Computed values

The band of the rock of CH3 bonded to Si (the highest in wavenumber of 3 such; 3 modes per cell) at the reacting site before the step O-SiMe3* + ZrCp(NMe2)3 → O-Zr(C5H5)(NMe2)2* + SiMe3(NMe2) (earlier: SiMe3(NMe2) binds at O-H and loses NMe2 as HNMe2) on α-cristobalite SiO$_{2}$(101) surface with 4.9 single silanol groups per nm² (simulation cell of 1.6 nm²) was studied in rev-vdW-DF2 (remark: such values missed their lab check in r2SCAN+rVV10), where its harmonic wavenumber (intensity-weighted mean) equals 841 cm-1.